formula	symmetry	case	method	remark	electron effective mass [m₀]	experimental value
AuLiBr2	No. 166	-	GGA-PBEsol	-	0.40	-
VNbCu2O6	No. 146	under uniaxial strain of -4.5% in the [0001] direction, other dimensions fixed	WC	doubtful	1.91	-
InK2CsBr4	No. 139	-	GLLB-SC	-	0.60	-
Ti4O4TeS3	No. 107	keeping the Zr4O4TeS3 lattice	r²SCAN+D3(BJ)	doubtful	1.82	-
HgCsNO3Cl2	No. 194	-	r²SCAN	-	1.07	-
Mg6Te5Se	No. 12	-	HSE	doubtful	0.22	-
Ta3N5	No. 63	biaxial ε∥ = +0.5%, (100) plane	r²SCAN	-	0.45	-
C7H5NO5	No. 2	+1.5% biaxial strain parallel to (001), zero out-of-plane strain	N12	-	4.24	-
C8H6CrO4	No. 2	-	rVV10	doubtful	5.31	-
BaSiO3	P212121	-1.2% biaxial strain in the (100) plane	GGA-PBEsol	-	0.42	-
zircon-type VYO4	-	biaxial ε∥ = +2%, (100) plane	r²SCAN	-	1.22	-
Al2Se3S2	No. 8	-1% [010] uniaxial strain	r²SCAN+D3(BJ)	-	0.64	-
ZnSe	R-3m	-	HSE06+D3	-	0.22	ZnSe (zincblende): electron mass = 0.17 m_e (density-of-states)
Ta2NaLiS6	No. 38	-	GGA-PBEsol	-	0.73	-
CB4Cl6O	No. 160	applied [0001]–[11-20] shear of +1.5%	rMS-RPBEl	doubtful: the result may have an error that comes from the set-up or the analysis	3.47	-
AlSiO3	No. 162	biaxial ε∥ = +1.5%, (0001) plane	r²SCAN-L	-	1.18	-